First-principles data

Ni2Au3CuSn6 (space group P-31m, no. 162) | DFT (r2SCAN) | cell volume per atom 20 Å3/atom
YInO3 (space group P63cm), Pt substituting for In, 1 in 6 | hybrid DFT (HSE06) | energy of substitution 4.2 eV
TiPtS3O (space group Cm, no. 8) | DFT (r2SCAN) | density of states within about 0.4 eV of the Fermi energy 0.382 states/eV per atom
calcium metagermanate perovskite (space group Pnma, no. 62), point defect As_O (5-fold site), substituted fraction x = 1/24 | DFT (LDA) | cell spin magnetic moment 1 Bohr magnetons | maximum site-projected spin moment 0.693 Bohr magnetons
Hf5MoRu4 (110) surface (space group P4/mmm, no. 123), 9.1 Å slab | r²SCAN+D3(BJ)-ATM | density of states within about 0.2 eV of the Fermi energy 0.834 states/eV per atom
1T-platinum ditelluride, point defect Be_Pt, substituted fraction x = 1/9 | DFT (PBEsol) | lattice parameter a 4.013 Å | c-axis lattice parameter 5.173 Å | average distance from the impurity site to the 6 nearest atoms 2.624 Å | lattice volume change on a per-atom basis -1.139 %
Zr3CoNi2Al3 (space group P-62m, no. 189) | HSE12 | density of states within about 0.2 eV of the Fermi energy 0.411 states/eV per atom
Ti4Ru3 (space group R-3, no. 148) | r²SCAN+SOC (remark: doubtful: it includes the strain energy of another functional's geometry) | formation energy per atom -0.7 eV per atom
InSn5 (010) surface (space group Cmmm, no. 65), 14.4 Å slab | DFT (r2SCAN) (remark: doubtful) | density of states within about 0.2 eV of the Fermi energy 0.447 states/eV per atom
TiRh4Al5 (110) surface (space group P4/mmm, no. 123), 4.2 Å slab | DFT (PBEsol) | specific surface energy 2.1 J/m2
ZnSe (space group R3m), (11-20) surface, 4.0 Å film | DFT (r2SCAN) | specific surface energy 0.3 J/m2; vs experiment: ZnSe (F-43m): surface energy = 0.6 J/m² ((110) face, fracture energy, fracture experiments)
CaAg2Se2 (space group P-3m1, no. 164) | DFT (r2SCAN) | formation energy per atom -1.0 eV per atom
WSi2C3 (010) surface (space group Imm2, no. 44), 19.1 Å slab | hybrid DFT (HSE06) | density of states within about 0.2 eV of the Fermi energy 0.179 states/eV per atom
NbSnS2Se2 (space group P-3m1, no. 164), point defect In_Sn, substituted fraction x = 1/4 | r²SCAN+rVV10 | lattice parameter a 3.597 Å | c-axis lattice parameter 11.85 Å | average distance from the impurity site to the 6 nearest atoms 2.583 Å | lattice volume change on a per-atom basis -1.730 %
Ba4Ta2O9 (space group P63/m), Mg substituting for Ba (site 2 of 3), 1 in 8 | GW (G0W0@HSE06) | calculated widest gap in the density of states around E_F 5.811 eV | calculated highest occupied to lowest unoccupied eigenvalue gap 5.811 eV
Mg5Y, (101)-cut slab, film thickness ca. 13 Å, Miller indices {301} in the underlying tetragonal lattice, Cd substitution at the outermost Mg positions | DFT (PBEsol) | density of states within about 0.2 eV of the Fermi energy 0.718 states/eV per atom
Hf2NbCN2 (110) surface (space group I4mm, no. 107), 11.2 Å slab | DFT (PBEsol) | specific surface energy 1.7 J/m2
Ti4NiPt3Ge4 (space group P-43m) | hybrid DFT (HSE06) | density 9.315 g/cm^3 | mean NN distance 2.488 Å | lattice parameter a 5.855 Å | average bond length from Pt to its 8 closest atoms 2.559 Å | average bond length from Ni to its 8 closest atoms 2.465 Å
CsNaPbF6 (space group P312, no. 149), point defect In_Pb, x_In = 16.7% | DFT (r2SCAN) | lattice parameter a 5.928 Å | c-axis lattice parameter 6.277 Å | average distance from the impurity site to the 6 nearest atoms 2.063 Å | lattice volume change on a per-atom basis -0.581 %
CsPbInCl6 (space group P312, no. 149), point defect Sn_In, x_Sn = 25% | hybrid DFT (HSE06) | calculated widest gap in the density of states around E_F 1.814 eV | calculated highest occupied to lowest unoccupied eigenvalue gap 1.039 eV | cell spin magnetic moment 1 Bohr magnetons | maximum site-projected spin moment 0.311 Bohr magnetons
YCuZn (10-10) surface (space group P-62m, no. 189), 18.3 Å slab | hybrid DFT (HSE06) | density of states within about 0.2 eV of the Fermi energy 0.682 states/eV per atom
MnFe6Ga (space group P-6m2, no. 187), neutral point defect V_Fe (site 2 of 2), 24-atom host supercell | MGGAC | density of states within about 0.4 eV of the Fermi energy 0.664 states/eV per atom | electron spin polarization in an energy window around E_F -51.15 % | cell spin magnetic moment 58.34 Bohr magnetons | maximum site-projected spin moment 3.923 Bohr magnetons
bismuth vanadate (space group Pnna, no. 52), neutral point defect v_O (3-fold site), 48-atom cell, chemical potentials of the pure elements | vdW-DF-cx (remark: doubtful: it includes the strain energy of another functional's geometry) | formation energy E_f 3.7 eV
MgCd5S6 (space group P3m1) | hybrid DFT (HSE06) | calculated widest gap in the density of states around E_F 2.383 eV | calculated highest occupied to lowest unoccupied eigenvalue gap 2.383 eV